Formula	Symmetry	Method	Result
Ta2Os	I4/mmm	DFT (r2SCAN)	volume 16.6 Å³/atom
Rb4SbBr	P4/mmm	r2SCAN+rVV10	net spin moment 0.00 μB/atom
Be4UN4	P-3m1	DFT (r2SCAN)	volume 8.5 Å³/atom
Heusler Fe2VAl	-	DFT (r2SCAN)	net spin moment 0.00 μB/atom